Calculated properties

Formula & Case & Functional & Remark & Result \\
\hline
reaction of HF with Si(OH)3(CF3) in water to give CHF3 and SiF(OH)3 & solutes in molecular (undissociated) form, 1 M in pure water, implicit solvation only & PBE0-D3(BJ)/SMD//B3LYP-D4 & checked against only a few measurements; the continuum hydrates HF too weakly & ΔG at 25 °C -167.1 kJ/mol \\
missing aluminum atom near the interface of Al0.25Ga0.75N coherently grown on GaN(0001) & interface 2: N-polar GaN(000-1) in contact with Al0.25Ga0.75N, site 3.5 Å into Al0.25Ga0.75N with 4 N neighbours & HSE & one site in one model; shallow levels aren't counted; the defect moves or rebonds away from this site & preferred charge state in the p-type limit (Fermi level at the GaN VBM) 4 e; thermodynamically stable charge state at EF = E_CBM in GaN -3 e \\